Simulation summary

Calculations on W on Ga's site with added H near the interface of amorphous SiO<sub>2</sub> on amorphous InGaZnO<sub>4</sub> (model 2) (depth in a-InGaZnO<sub>4</sub> = 2.5 Å, relative to interface 1) with HISS (remark: one site in one model; shallow levels aren't counted; the passivant doesn't stay bonded at the defect; includes a wider rearrangement of the stack; its depth differs with its charge) yield a thermodynamically stable charge state with E<sub>F</sub> at the valence band maximum of amorphous InGaZnO<sub>4</sub> of 4 e and a stable charge q with the Fermi energy at the amorphous InGaZnO<sub>4</sub> conduction-band edge of 1 e. Calculations on an O atom (bonded to 2 Ga and 2 Zn; 3.64 Å from the defect) at an O vacancy (charge +2; the missing O was bonded to 2 Ga and 2 Zn; nearest metals Ga at 2.2 Å, Ga at 2.4 Å, Zn at 2.5 Å, Zn at 2.7 Å and Ga at 3.0 Å) in gallium zinc oxide (amorphous, 5 Ga per 1 Zn) with r²SCAN (remark: not checked against measurements; a learned potential made the glass; includes a lasting rearrangement of the glass; without the cell's charged background, about 0.2 eV higher per unit of positive charge; with the core hole its sign may differ) yield an initial-state ΔBE(O 1s) vs. the O mean in the defect-free film of 0.76 eV and a defect-induced initial-state shift in the O 1s binding energy of the same atom of 0.39 eV. Calculations on the band of the bend of NH bonded to C and two Cu (mixed with the skeletal bend at CH bonded to two C; skeletal bend at C bonded to two C and N; the 4th highest in wavenumber of 4 such; one mode per cell) at the reacting site after the step aniline → NHPh* + H* (aniline dissociates at a bond to H) on adsorbate-free Cu(111) (A<sub>cell</sub> = 0.9 nm²) with r2SCAN+rVV10 (remark: such values missed their lab check in r2SCAN+rVV10; the product may have lower forms) yield a harm. freq. of 480 cm-1. Calculations on the antiphase boundary on (110) in ZnTe (F-43m) (with 10×10²⁰ free electrons per cm³) with HSE06 on r2SCAN geometries (remark: not checked against measurements; the cell has little or no gap) yield a fault energy per unit area of 727 mJ/m². With HSE06 (relaxed in HSE06), we obtain for fluorine substituting for oxygen in amorphous indium gallium zinc oxide (In:Ga:Zn = 5:1:6) (at an O site with original Zn–O bond lengths of 1.91, 1.93, 1.94 and 1.98 Å) (remark: a learned potential made the glass; not checked against measurements; one site in one model) a (+/−) CTL below the CBM of -0.50 eV. With r2SCAN ΔSCF on r2SCAN+rVV10 geometries, we obtain for a surface N atom (bonded to 2 Si, and to Si of the adsorbate; 1.4 Å below the adsorbate-free surface's top heavy atom) beside the adsorbed product of the step N-H* + N-Si(SiCl3)Cl2* → (N)2Si(SiCl3)Cl* + HCl (earlier: Si2Cl6 binds at N-H and loses Cl as HCl; SiCl3 = trichlorosilyl) on β-Si<sub>3</sub>N<sub>4</sub>(0001) slab terminated by 6.0 NH<sub>2</sub> and 6.0 NH per square nanometer of surface (surface coverage 0.67 nm⁻²) (remark: its lab check passed, but had no case like this; the product may have lower forms) an E<sub>B</sub>(N 1s) (adsorbate-free surface E<sub>vac</sub> = 0, calibrated to one experimental line) of 401.06 eV, an E<sub>B</sub>(N 1s) − E<sub>B</sub>(substrate N 1s) of 0.64 eV, an initial-state contribution to the N 1s core-level shift relative to the substrate peak of 0.65 eV and a final-state component of the N 1s CLS (referenced to the substrate line) of -0.01 eV. Calculations on Hf<sub>Si</sub> in 4H-silicon carbide (P6<sub>3</sub>mc, hexagonal) (4H structure, k site of the Si sublattice, charge-neutral defect) with r²SCAN yield a minimum principal value of the onsite force-constant tensor Φ<sub>ii</sub> of the hafnium atom of 24.8 eV/Å², an on-site force constant of Hf along the intermediate principal axis of 30.1 eV/Å² and an on-site spring constant k<sub>max</sub> of hafnium in the direction of greatest stiffness of 30.1 eV/Å². With r2SCAN-D4//PBE0-D3(BJ), we obtain for the gas-phase reaction AsH2(nPr) → AsH2 + nPr a bond dissociation enthalpy at 298 K of 233.8 kJ mol⁻¹.